r2SCAN gives an O atom (bonded to 3 In and 1 Ga; to 2 In and 1 Ga without the defect; 3.44 Å from the defect) at an O vacancy holding one H (charge -1; as H on metal; the missing O was bonded to 2 In and 1 Ga; nearest metals In at 1.8 Å, In at 2.1 Å, Ga at 2.1 Å, In at 3.7 Å and Ga at 3.7 Å) in a-InGaO (In:Ga = 1:1) (remark: not checked against measurements; a learned potential made the glass; metals trap two of the electrons, and in HSE06 such forms are almost never as stable as charge +1; without the cell's charged background, about 0.2 eV higher per unit of positive charge; with the core hole its sign may differ) an initial-state ΔBE(O 1s) vs. the O mean in the defect-free film of -0.11 eV and an O 1s binding energy shift in the initial-state approximation, relative to the same atom without the defect of 0.18 eV.
LAK on r2SCAN geometries predicts that a Ga atom (neighbours O at 1.88, 1.90 and 1.90 Å; nearest metal Ga at 2.83 Å; 1.98 Å from the defect) with the most spin in its sphere at an O vacancy (charge +1; the missing O was bonded to 3 Ga; nearest metals Ga at 2.0 Å, Ga at 2.4 Å, Ga at 2.5 Å, Ga at 3.1 Å and Zn at 3.5 Å) in a-GaZnO (Ga:Zn = 5:1) (remark: not checked against measurements; a learned potential made the glass; the isotropic part lacks core polarization; this form is never the stable one in HSE06) has a Ga-69 isotropic HFCC of 4013 MHz, a smallest-magnitude principal value of the ⁶⁹Ga hyperfine tensor of 3927 MHz, an intermediate-magnitude principal value of the ⁶⁹Ga hyperfine tensor of 3930 MHz and a ⁶⁹Ga hyperfine tensor eigenvalue of greatest magnitude of 4181 MHz.
r2SCAN+rVV10 predicts that diethyl disulfide adsorbed on pristine Ru(0001) (1.01 nm² cell) has an E_ads of the molecule (negative = bound) of -0.86 eV.
RPBE-D3//r2SCAN+rVV10 gives the CH3/Ge(100) adsorption system, bare p(2×2) substrate with buckled dimers (coverage 0.78 per nm², intact) (remark: the same calculation in r2SCAN+rVV10 missed its lab check) a binding energy to the surface (negative if bound) of -2.15 eV.